Task: estimate the r2SCAN meta-GGA result for a Ga atom (bonded to 4 O; 3.70 Å from the defect) at an O vacancy with one H 2.6 Å away (charge -1; as H on metal; the missing O was bonded to 3 In; the metals nearest to the vacant site are In at 1.7 Å, In at 1.8 Å, In at 2.3 Å, In at 3.1 Å and Ga at 3.4 Å) in amorphous In-Ga-Zn-O (In:Ga:Zn = 2:1:1) (remark: such values missed their lab check; a learned potential made the glass; it may ionize in a larger cell; metals trap two of the electrons, and in HSE06 such forms are almost never as stable as charge +1).
Answer: ⁷¹Ga quadrupole coupling constant (C_Q) 21.7 MHz and asymmetry parameter η of the electric field gradient tensor 0.56

Task: estimate the HSE06 on r2SCAN geometries result for an In atom (bonded to 6 O at 2.09 to 2.26 Å) in amorphous In-Ga-Zn-O (In:Ga:Zn = 5:1:6) (quenched, defect-free, sample ID 7) (remark: such values missed their lab check, which had only other elements; a learned potential made the glass).
Answer: nuclear quadrupole interaction constant C_Q(¹¹⁵In) 127 MHz

Task: estimate the transition-state theory with Eckart tunneling on ωB97M-V//ωB97X-D3(BJ) result for the gas-phase reaction Hf(CH3)2Cp2 + Si(NH2)4 → Hf(CH3)2(NH2)Cp + Si(NH2)3(cyclo[CHCHCHCHCH]) (second reactant: a molecular model of an amino group; surface modeled: silicon nitride) (remark: not checked against measurements; another of the model's groups binds in the highest saddle, which may lie too low; a lower saddle may exist).
Answer: log10 of the ratio of reaction rate to collision rate at 100 °C in the high-pressure limit -26.2, log10 of the ratio of reaction rate to collision rate at 200 °C in the high-pressure limit -22.2, log10 of the ratio of reaction rate to collision rate at 300 °C in the high-pressure limit -19.5 and log10 of the ratio of reaction rate to collision rate at 400 °C in the high-pressure limit -17.7

Task: estimate the rev-vdW-DF2 result for the transformation of surface-bound Mo(NH)I into surface-bound Mo(HI)N on the Mo/N-terminated (001) facet of β-phase Mo<sub>2</sub>N (remark: this method puts whole depositions too far uphill; the program warned about an electronic state).
Answer: energy of reaction with all species adsorbed separately 2.19 eV

Task: estimate the DD-PBE0 on HSE06 geometries result for an Al–Al defect pair (AlSi–AlSi) in orthorhombic N2 O1 Si2 (space group Cmc2<sub>1</sub>) (charge 0, spin 1, about C1 symmetry, nucleus: Al with 1 O at 1.68 Å and 3 N at 1.79 to 1.89 Å, part of the defect, 1.86 Å from the atom with the most spin).
Answer: ²⁷Al C<sub>Q</sub> -9.74 MHz and Voronoi atomic spin population ρ -0.002 electrons

Task: estimate the LAK on r2SCAN geometries result for Be-doped InAlP<sub>2</sub> (P-4m2, 1.4×10²¹ cm⁻³, 12.5% of Al sites substituted) (long-range-ordered alloy, regularly spaced neutral dopants, constrained to the pristine r2SCAN cell, no SO coupling) (remark: the same calculation in HSE06 missed its lab check).
Answer: calculated bandgap shift upon doping, measured between the host-like band edges -0.012 eV

Q: What does r2SCAN on r2SCAN+rVV10 geometries give for a surface O atom (bonded to 3 Al, and to Ti of the adsorbate; 0.1 Å below the adsorbate-free surface's top heavy atom; O-Al 1.83 to 2.07 Å, O-adsorbate Ti 1.97 Å; one of 2 alike) beside intact adsorbed TiBr4 on bare α-Al2O3(0001) (coverage 0.73 per nm²) (remark: partly dissociated, with a bond stretched by over 18%)?
A: The ground-state Bader charge of O is -1.51 e, the O Bader charge (core-hole state, incl. hole charge) is -0.93 e and the spread of the O 1s initial-state shifts across like atoms (highest minus lowest) is 0.12 eV.

Task: estimate the DFT-LDA result for CdI<sub>2</sub>-type ZnBr<sub>2</sub> on PtSe<sub>2</sub> in antiparallel AbC AcB stacking (stacking notation starts at the bottom, capitals mark anions, common in-plane lattice imposed on the layers) (remark: not checked against measurements).
Answer: interlayer spacing d (between the facing atomic planes) 3.031 Å, potential step ΔV (upper minus lower vacuum) 298.6 mV, ω<sub>shear</sub> (rigid layers) 14.5 cm-1 and LB mode frequency (rigid-layer approximation) 25.6 cm-1